{"compound": "Ba4ZrSnTi2O12", "space_group": "Pmm2", "method": "DFT (PBEsol)", "heat of formation [eV per atom]": -3.02}
{"compound": "Ru4CuAg3", "space_group": "R-3m", "method": "DFT (PBE)", "heat of formation [eV per atom]": 0.51}
{"compound": "HfZrTiN3", "space_group": "Imm2", "method": "rVV10", "remark": "doubtful: it includes the strain energy of another functional's geometry", "heat of formation [eV per atom]": -1.73}
{"compound": "scandium oxide (Sc2O3)", "space_group": "R3m", "measured": "Sc2O3 (Ia-3): formation enthalpy -1870 kJ/mol", "method": "PW91", "remark": "doubtful: it includes the strain energy of another functional's geometry", "heat of formation [eV per atom]": -3.55}
{"compound": "Ti2VCN2", "space_group": "P-3m1", "method": "PET-OMAD-S (machine-learned potential)", "heat of formation [eV per atom]": -1.39}
{"compound": "Ga3Al2AsSb4", "space_group": "Cm", "method": "PET-OMAD-S (machine-learned potential)", "heat of formation [eV per atom]": -0.15}
{"compound": "BaAg2GeSe4", "space_group": "I222", "method": "MACE-MPA-0 (machine-learned potential)", "heat of formation [eV per atom]": -0.73}
{"compound": "Sc4AlGaN6", "space_group": "Cm", "method": "revPBE", "heat of formation [eV per atom]": -1.48}